Calculations on monoclinic WO₃ in P2 with r²SCAN yield a modulus of rigidity of 51 GPa and an E of 136 GPa. With r²SCAN, we obtain for rhombohedral Al₂Ga₃Ni₈Mn₂Si in R3̄m a modulus of rigidity of 53 GPa and an E of 145 GPa. Calculations on rhombohedral InBi₆Ba₇O₂₁ in R3̄ with r²SCAN yield a modulus of rigidity of 68 GPa and an E of 172 GPa. With r²SCAN, we obtain for hexagonal Ru₂Re₃WB₉ in P6₃mc a modulus of rigidity of 238 GPa and an E of 578 GPa. Calculations on tetragonal Mn₂CoO₃ in P4₂/mmc with r2SCAN+U yield a modulus of rigidity of 18 GPa and an E of 52 GPa. Calculations on monoclinic AlMnCaF₇ in P2/m with GGA-PBEsol yield a modulus of rigidity of 31 GPa and an E of 80 GPa. Calculations on BaPdP2O7 in Pnma with r2SCAN+rVV10 yield a modulus of rigidity of 31 GPa and an E of 82 GPa. With r2SCAN+U, we obtain for epsilon-TiO a modulus of rigidity of 134 GPa and an E of 325 GPa. With r2SCAN+rVV10, we obtain for RuPtIn2 in Fm-3m a modulus of rigidity of 44 GPa and an E of 122 GPa. With GGA-PBEsol, we obtain for tetragonal InLa₅S₄ in I4/m a modulus of rigidity of 37 GPa and an E of 95 GPa. Calculations on trigonal Zn₈Mg₁₉N₁₈ in P31m with r²SCAN yield a modulus of rigidity of 75 GPa and an E of 189 GPa. With r2SCAN+rVV10, we obtain for orthorhombic ZnSiAs₂ in Pmc2₁ a modulus of rigidity of 47 GPa and an E of 117 GPa. With r²SCAN, we obtain for orthorhombic SnPt₂Zn₂O₈ in Pnnm a modulus of rigidity of 41 GPa and an E of 111 GPa. With r²SCAN, we obtain for cubic FeRbN₂ in Fd3̄m a modulus of rigidity of 41 GPa and an E of 110 GPa. Calculations on rhombohedral BiTlSe₂ in R3̄m with r2SCAN+rVV10 yield a modulus of rigidity of 20 GPa and an E of 53 GPa. Calculations on trigonal CsTiWO₈As in P3 with r²SCAN yield a modulus of rigidity of 17 GPa and an E of 39 GPa. With r²SCAN, we obtain for monoclinic Ni₄NaO₅ in C2/m a modulus of rigidity of 97 GPa and an E of 246 GPa. Calculations on orthorhombic SnBa in Cmcm with r²SCAN yield a modulus of rigidity of 18 GPa and an E of 45 GPa. Calculations on MoTeSe in R3m with r2SCAN+rVV10 yield a modulus of rigidity of 32 GPa and an E of 77 GPa. With r²SCAN, we obtain for monoclinic Ta₃Ti₂Ca₄N₉ in P2/m a modulus of rigidity of 157 GPa and an E of 378 GPa. With r2SCAN+rVV10, we obtain for tetragonal BiAl₂InSb₂ in I4̄m2 a modulus of rigidity of 27 GPa and an E of 68 GPa. With r²SCAN, we obtain for tetragonal Al₂ZnGeN₄ in I4̄2m a modulus of rigidity of 117 GPa and an E of 294 GPa. With r²SCAN, we obtain for rhombohedral Nb₂Au₃Cu₃Te₈ in R3m a modulus of rigidity of 20 GPa and an E of 50 GPa. With r2SCAN+U, we obtain for double perovskite IrNiLa₂O₆ a modulus of rigidity of 55 GPa and an E of 150 GPa. Calculations on cubic SnPb₃Cs₄ in P4̄3n with r²SCAN yield a modulus of rigidity of 4 GPa and an E of 12 GPa. Calculations on orthorhombic Cu₂Ac₂O₅ in Pbam with r2SCAN+U yield a modulus of rigidity of 61 GPa and an E of 160 GPa. With r²SCAN, we obtain for Re4Pt3 in P-3m1 a modulus of rigidity of 149 GPa and an E of 391 GPa. Calculations on monoclinic CrCuS₂ in P2₁/m with r2SCAN+rVV10 yield a modulus of rigidity of 43 GPa and an E of 108 GPa. With r2SCAN+rVV10, we obtain for tetragonal CdSb₂ in I4₁22 a modulus of rigidity of 16 GPa and an E of 41 GPa. With r²SCAN, we obtain for orthorhombic Pb₅Ca in Cmmm a modulus of rigidity of 15 GPa and an E of 40 GPa. Calculations on orthorhombic RhAc₃O₇ in Cmcm with r²SCAN yield a modulus of rigidity of 45 GPa and an E of 119 GPa. Calculations on orthorhombic GaY₃Te₆ in Cmc2₁ with r²SCAN yield a modulus of rigidity of 21 GPa and an E of 54 GPa.